Computed values

Task: estimate the r2SCAN result for an O atom (bonded to 1 In, 1 Ga and 2 Zn; 3.02 Å from the defect) at an O vacancy holding one H (charge +1; as H on metal; the missing O was bonded to 2 In and 1 Zn; nearest metals In at 2.1 Å, In at 2.1 Å, Zn at 2.3 Å, Ga at 2.9 Å and Zn at 3.1 Å) in amorphous InGaZnO4 (remark: such values missed their lab check; a learned potential made the glass; the structure isn't a minimum in HSE06).
Answer: quadrupole coupling C_Q of ¹⁷O 3.04 MHz and field-gradient asymmetry η 0.39

Q: What does r2SCAN give for an O atom (bonded to 2 In and 1 Ga; 3.25 Å from the defect) at interstitial H (charge +1; as a hydroxyl; nearest metals In at 2.5 Å, In at 2.7 Å, Zn at 2.7 Å, In at 2.9 Å and In at 3.1 Å) in a-In–Ga–Zn–O with cation ratio In:Ga:Zn = 10:1:1 (remark: such values missed their lab check; a learned potential made the glass)?
A: The quadrupole coupling C_Q of ¹⁷O is 4.77 MHz and the field-gradient asymmetry η is 0.65.